Computed values

Within PBEsol on HSE06 geometries, the Zr–La complex (Zr<sub>Al</sub>–La<sub>Al</sub>) in alpha-Al<sub>2</sub>O<sub>3</sub> (R-3c) (charge -1, spin 1, about C1 symmetry, nucleus: O with 2 Al at 1.73 to 1.82 Å, 1 Zr at 2.09 Å and 1 La at 2.40 Å, 2.09 Å from the atom with the most spin) is found to have an isotropic part of the ¹⁷O hyperfine tensor of 3.82 MHz, an A<sub>dip</sub>(¹⁷O) (A∥ = A<sub>iso</sub> + 2A_dip) of 1.32 MHz, a ¹⁷O nuclear quadrupole coupling e²Qq/h of -1.90 MHz and a Voronoi spin population of the atom of 0.094 electrons.